[PET-OMAD-S (machine-learned potential)] Ti2S3 in R-3, uniaxial strain ∥ [11-20]: +3%: total energy per atom referenced to zero strain = 5.355 meV per atom, applied uniaxial stress (σ > 0 for tension) = 3.451 GPa
[PET-OMat-S (machine-learned potential)] Zr2N2O in I4/mmm, biaxially strained by +3% in the (100) plane: total energy per atom referenced to zero strain = 16.27 meV per atom, half-trace of the in-plane stress tensor (compression negative) = 5.021 GPa
[PET-OMat-S (machine-learned potential)] Cr2Mn in C2/m, +3% biaxial strain in (010), no Poisson relaxation: total energy per atom referenced to zero strain = 22.50 meV per atom, half-trace of the in-plane stress tensor (compression negative) = 10.90 GPa
[GGA-PBEsol] OsRuRh8 in P2/m, -3% biaxial strain in (100), no Poisson relaxation: total energy per atom referenced to zero strain = 64.75 meV per atom, half-trace of the in-plane stress tensor (compression negative) = -28.04 GPa
[GGA-PBEsol] ScAgHfS4 in Imma, uniaxial strain ∥ [010]: -2%: total energy per atom referenced to zero strain = 1.755 meV per atom, applied uniaxial stress (σ > 0 for tension) = -1.308 GPa
[CHGNet 0.3.0 (machine-learned potential)] Cr2Fe5Pd3 in P2/m, sheared by +1.12% between the [001] and [010] axes: total energy per atom referenced to zero strain = 0.086 meV per atom, tangential stress = 0.212 GPa
[EAM (force field)] Fe2Ni in P-3m1, biaxially strained by -2% in the (11-20) plane: total energy per atom referenced to zero strain = 10.75 meV per atom, half-trace of the in-plane stress tensor (compression negative) = -8.177 GPa
[PET-MAD-S 1.6 (machine-learned potential)] La3Li2Sn2 in Immm, biaxially strained by -1.2% in the (001) plane: total energy per atom referenced to zero strain = 2.337 meV per atom, half-trace of the in-plane stress tensor (compression negative) = -1.007 GPa
[r²SCAN] ZrO2 in P4_2/nmc, sheared by +2.25% between the [001] and [110] axes: total energy per atom referenced to zero strain = 0.548 meV per atom, tangential stress = 0.677 GPa
[PET-OMat-S (machine-learned potential)] SrAuIn in Pnma, biaxially strained by +0.75% in the (001) plane: total energy per atom referenced to zero strain = 0.470 meV per atom, half-trace of the in-plane stress tensor (compression negative) = 0.344 GPa
[PET-OMat-S (machine-learned potential)] TaMoAsP in Imm2, uniaxial strain ∥ [100]: +0.75%: total energy per atom referenced to zero strain = 0.510 meV per atom, applied uniaxial stress (σ > 0 for tension) = 1.291 GPa
[GGA-PBEsol] RuIn3 in P4_2/mnm, biaxially strained by +2% in the (110) plane: total energy per atom referenced to zero strain = 9.227 meV per atom, half-trace of the in-plane stress tensor (compression negative) = 3.308 GPa
[r²SCAN] hexagonal WO3 in P6/mmm, +2% biaxial strain in the (11-20) plane: total energy per atom referenced to zero strain = 17.94 meV per atom, half-trace of the in-plane stress tensor (compression negative) = 9.550 GPa
[GGA-PBEsol] Ge3Si3N8 in R3, under uniaxial strain of +3% in the [0001] direction, other dimensions fixed: total energy per atom referenced to zero strain = 12.29 meV per atom, applied uniaxial stress (σ > 0 for tension) = 12.96 GPa
[GGA-PBEsol] Y4Rh3Pt in P4/mmm, biaxially strained by +1% in the (110) plane (remark: doubtful): total energy per atom referenced to zero strain = 1.623 meV per atom
[PET-OMAD-S (machine-learned potential)] Mn6Fe3Co2Ni in Cm, biaxially strained by +1% in the (001) plane: total energy per atom referenced to zero strain = 3.016 meV per atom, half-trace of the in-plane stress tensor (compression negative) = 4.717 GPa